Calculations on (001) cleavage through a layer of substitutional Al on Si sites in molybdenum disilicide (MoSi$_2$) (space group I4/mmm, #139) (C11b structure with 2.44 Al atoms per nm² (equivalently 1 per 4 2D primitive cells), neutral cell, separation between planes 1.33 Å apart, both cleavage faces terminated by Si) with r2SCAN (remark: not checked against measurements) yield a change in unrelaxed cleavage energy per Al atom with respect to the pristine crystal of -0.09 eV, a maximum traction under rigid separation of 33.7 GPa and a relative change in peak traction with respect to the pure crystal of -4.6 %.